Computed values

Calculations on an O atom (bonded to 4 In; 2.91 Å from the defect) at an O vacancy holding two H (charge +2; as one H on metal and a hydroxyl; the missing O was bonded to 3 In; nearest metals In at 2.0 Å, In at 2.3 Å, In at 2.7 Å, Zn at 2.8 Å and In at 3.5 Å) in a-InZnO (In:Zn = 5:1) with HSE06 on r²SCAN geometries (remark: such values missed their lab check; a learned potential made the glass) yield an oxygen-17 quadrupolar coupling C_Q of 3.21 MHz.
With LAK on r²SCAN geometries, we obtain for an O atom (bonded to 1 Ga and 2 Zn; 2.90 Å from the defect) at an O vacancy holding one H (charge +1; as H on metal; the missing O was bonded to 1 Ga and 2 Zn; nearest metals Zn at 1.7 Å, Zn at 2.0 Å, Ga at 2.9 Å, Ga at 3.0 Å and Ga at 3.4 Å) in a-GaZnO (Ga:Zn = 1:1) (remark: such values missed their lab check; a learned potential made the glass) an oxygen-17 quadrupolar coupling C_Q of 4.58 MHz.